{"compound": "prereaction complex for the ligand exchange NbBr5(g) + SiH(CH3)3(g) → NbHBr4(g) + SiBr(CH3)3(g)", "system": "multiplicity = 1", "method": "ωB97X-D3(BJ)", "r(Si–Br) for the bond made in the reaction [Å]": 3.71, "Mayer bond order for the silicon–bromine bond established in the course of the reaction": 0.00}